optB88-vdW//r2SCAN+rVV10 gives the reaction O-H* + MoCl5 → O-MoCl4* + HCl at a full inhibitor layer of isopropanol (bound by iPrOH + OH* → C3H7O* + H2O; 3.6 per nm²), less one molecule per cell, on a-Al2O3 with an OH site density of 7.2 sites/nm² (1.11 nm² cell) (remark: not checked against measurements; one patch of a glass that a learned potential made; the slab has a lower form) a transition-state energy referenced to the reactants at infinite separation of -0.37 eV, an activation barrier from the adsorbed state of 0.74 eV, a TS energy on the inhibited surface relative to that on the uninhibited surface, each at its best site of 0.86 eV, a reaction energy from the separated reactants to the adsorbed products of -1.06 eV and a reaction energy from the separated reactants to the separated products of -0.85 eV.
rev-vdW-DF2//r2SCAN+rVV10 predicts that the reaction Ta(NMe2)5 → C10H29N5Ta* + H* (by C-H scission; Ta(NMe2)5 = pentakis(dimethylamido)tantalum) at a full inhibitor layer of bis(dimethylamino)dimethylsilane (bound by SiMe2(NMe2)2 → SiC6H17N2* + ½ H2; 1.9 per nm²) on clean Ru(0001) surface (1.57 nm² cell) (remark: not checked against measurements; an unconfirmed saddle; the inhibitors move aside, over an unknown barrier) has a transition-state energy referenced to the reactants at infinite separation of 1.26 eV, an activation barrier from the adsorbed state of 1.87 eV and a TS energy on the inhibited surface relative to that on the uninhibited surface, each at its best site of 2.72 eV.
rev-vdW-DF2//r2SCAN+rVV10 gives the reaction [C2H3O2]* + Mo(CO)6 → [C2H3O2]Mo(CO)5* + CO at a full inhibitor layer of acetic acid (bound by AcOH → C2H3O2* + ½ H2; 7.4 per nm²) on bare W(110) (1.48 nm² cell) (remark: not checked against measurements) a transition-state energy referenced to the reactants at infinite separation of 1.10 eV, an activation barrier from the adsorbed state of 1.41 eV, a reaction energy from the separated reactants to the adsorbed products of 0.33 eV and a reaction energy from the separated reactants to the separated products of 0.46 eV.
rev-vdW-DF2//r2SCAN+rVV10 predicts that the reaction MoCl5 → MoCl4* + Cl* at a full inhibitor layer of (dimethylamino)trimethylsilane (bound by SiMe3(NMe2) + H* → SiC3H9* + C2H7N; 3.9 per nm²), less one molecule per cell, on a-Ta2O5 with an OH site density of 4.7 sites/nm² (1.27 nm² cell) (remark: not checked against measurements; a higher saddle may lie on the way; an unconfirmed saddle; one patch of a glass that a learned potential made; the slab has a lower form) has a transition-state energy referenced to the reactants at infinite separation of 0.30 eV and an activation barrier from the adsorbed state of 0.74 eV.
rev-vdW-DF2 on r2SCAN+rVV10 geometries gives the reaction Si-O + H2O → Si-OH + H-O of one molecule with one Si-O bond in amorphous SiO2 (low density) (at one 1.63 Å bond picked for a low transition state, with the attacked Si bonded to 4 O, and the leaving O to 2 Si at an angle of 125° to the bond) (remark: barely checked against measurements; the glass is a bond-switching model; probably about 0.2 eV too low, to judge by coupled cluster on molecules) a TS energy (relative to the isolated molecule and bare glass) of 0.44 eV and a barrier height from the molecule's lowest-energy configuration adjacent to the bond of 0.95 eV.
PBE0-D3(BJ) on r2SCAN+rVV10 geometries predicts that the reaction Si-N + HCl → Si-Cl + H-N of one molecule with one Si-N bond in non-crystalline SiCN hydrogenated to 39 at.% H (cell formula Si36N22C28H54) (at one 1.79 Å bond picked for a low product and as typical, with the attacked Si bonded to 4 N, and the leaving N to 3 Si at angles of 112° and 127° to the bond) (remark: barely checked against measurements; the glass is a bond-switching model; probably about 0.2 eV too low, to judge by coupled cluster on molecules; the highest of 3 saddles; a higher saddle may lie on the way) has a TS energy (relative to the isolated molecule and bare glass) of 0.45 eV and a barrier height from the molecule's lowest-energy configuration adjacent to the bond of 0.82 eV.
r2SCAN+rVV10 gives the reaction N-H* + Mo(NtBu)2(NMe2)2 → N-Mo(NtBu)2(NMe2)* + HNMe2 (Mo(NtBu)2(NMe2)2 = bis(tert-butylimido)bis(dimethylamido)molybdenum) at a full inhibitor layer of acetylacetone (enol) (bound by Hacac + NH2* → C5H7O2* + NH3; 3.4 per nm²) on amorphous Si3N4 with surface densities of 4.3 NH2 and 4.3 NH per nm² (1.16 nm² cell) (remark: not checked against measurements; from a constrained structure, not a true saddle; its edge-sharing tetrahedra may be unusually reactive; one patch of a glass that a learned potential made; the slab has a lower form) a transition-state energy referenced to the reactants at infinite separation of 6.43 eV and a TS energy on the inhibited surface relative to that on the uninhibited surface, each at its best site of 6.85 eV.
r2SCAN+rVV10 gives the reaction [C6H6N]* + MoO2Cl2 → Cl* + [C6H6N]MoO2Cl at a full inhibitor layer of aniline (bound by aniline + OH* → C6H6N* + H2O; 2.7 per nm²), less one molecule per cell, on amorphous TiO2 with 4.1 OH per nm² (1.46 nm² cell) (remark: not checked against measurements; a higher saddle may lie on the way; an unconfirmed saddle; one patch of a glass that a learned potential made) a transition-state energy referenced to the reactants at infinite separation of -0.82 eV and an activation barrier from the adsorbed state of 0.63 eV.
r2SCAN+rVV10 gives the reaction O-H* + Ru(tmm)(CO)3 → O-Ru(CO)3(tmm·H)* (Ru(tmm)(CO)3 = tricarbonyl(trimethylenemethane)ruthenium) at a full inhibitor layer of butylphosphonic acid (bound by BuPO3H2 + OH* → PC4H10O3* + H2O; 1.4 per nm²), less one molecule per cell, on amorphous WO3 with 4.1 OH per nm² (a model of tungsten's native oxide) (1.46 nm² cell) (remark: not checked against measurements; from a constrained structure, not a true saddle; one patch of a glass that a learned potential made) a transition-state energy referenced to the reactants at infinite separation of -0.13 eV, an activation barrier from the adsorbed state of 0.62 eV and a TS energy on the inhibited surface relative to that on the uninhibited surface, each at its best site of -0.35 eV.
r2SCAN+rVV10 gives the reaction Ta(NMe2)5 → C10H29N5Ta* + H* (by C-H scission; Ta(NMe2)5 = pentakis(dimethylamido)tantalum) at a full inhibitor layer of acetic acid (bound by AcOH → C2H3O2* + ½ H2; 6.7 per nm²), less one molecule per cell, on clean Cu(111) surface (1.48 nm² cell) (remark: not checked against measurements; the inhibitors move aside, over an unknown barrier) a transition-state energy referenced to the reactants at infinite separation of 0.95 eV, an activation barrier from the adsorbed state of 1.81 eV, a TS energy on the inhibited surface relative to that on the uninhibited surface, each at its best site of 1.60 eV and a reaction energy from the separated reactants to the adsorbed products of -0.46 eV.
optB88-vdW//r2SCAN+rVV10 predicts that the reaction O-H* + HfCp(NMe2)3 → O-Hf(C5H5)(NMe2)2* + HNMe2 (HfCp(NMe2)3 = (cyclopentadienyl)tris(dimethylamido)hafnium) at a full inhibitor layer of 1,3-dimethylimidazol-2-ylidene (bound by IMe + H* → C5H9N2*; 0.8 per nm²) on a-HfO2 with an OH site density of 6.7 sites/nm² (1.19 nm² cell) (remark: not checked against measurements; one patch of a glass that a learned potential made; the top may be a constrained point on the way into the layer) has a transition-state energy referenced to the reactants at infinite separation of -1.06 eV and a TS energy on the inhibited surface relative to that on the uninhibited surface, each at its best site of 0.68 eV.
rev-vdW-DF2//r2SCAN+rVV10 gives the reaction [C5H9O2]* + MoO2Cl2 → Cl* + [C5H9O2]MoO2Cl* at a full inhibitor layer of pivalic acid (bound by tBuCOOH → C5H9O2* + ½ H2; 3.9 per nm²), less one molecule per cell, on clean TiN(100) surface (1.78 nm² cell) (remark: not checked against measurements; a higher saddle may lie on the way; an unconfirmed saddle; other bonds change too) a transition-state energy referenced to the reactants at infinite separation of 1.64 eV.
rev-vdW-DF2 on r2SCAN+rVV10 geometries predicts that the reaction P-O + H2 → P-H + H-O of one molecule with one P-O bond in BPSG oxide with atomic ratios B/Si = 3/14 and P/Si = 2/14 (simulation cell Si28B6P4O75) (lowest found in a search over such bonds) (remark: barely checked against measurements; the glass is a bond-switching model; probably about 0.2 eV too low, to judge by coupled cluster on molecules; a higher saddle may lie on the way; the H passes by way of another atom) has a TS energy (relative to the isolated molecule and bare glass) of 1.01 eV.
optB88-vdW//r2SCAN+rVV10 predicts that the reaction Ta(NMe2)5 → TaC8H23N4* + C2H6N* + H* (in which further bonds part too; Ta(NMe2)5 = pentakis(dimethylamido)tantalum) on clean Mo(110) surface (1.12 nm² cell) (remark: r2SCAN+rVV10 missed its lab check on barriers; a lower path may exist; other bonds change too) has a transition-state energy referenced to the reactants at infinite separation of -1.65 eV.
rev-vdW-DF2//r2SCAN+rVV10 gives the reaction O-H* + HfCl4 → O-HfCl3* + HCl at a full inhibitor layer of butylphosphonic acid (bound by BuPO3H2 + OH* → PC4H10O3* + H2O; 4.5 per nm²) on hydroxylated monoclinic ZrO2(-111), with 4.5 bridging OH per nm² (1.33 nm² cell) (remark: not checked against measurements; from a constrained structure, not a true saddle; the reference layer relaxed to a lower form) a transition-state energy referenced to the reactants at infinite separation of 3.72 eV, an activation barrier from the adsorbed state of 4.68 eV and a TS energy on the inhibited surface relative to that on the uninhibited surface, each at its best site of 5.68 eV.